Computed values

PET-OMat-S (machine-learned potential) gives Na2TlBiBr6 [R3] an E_form of -1.25 eV/atom.